glassy InGaZnO4, O atom (bonded to 2 In and 2 Ga; 3.82 Å from the defect) at interstitial H (charge +1; as a hydroxyl; nearest metals Zn at 2.2 Å, Zn at 2.4 Å, In at 2.5 Å, Ga at 2.7 Å and Ga at 2.8 Å) by LAK on r2SCAN geometries (remark: such values missed their lab check; a learned potential made the glass) → ¹⁷O C_Q 1.57 MHz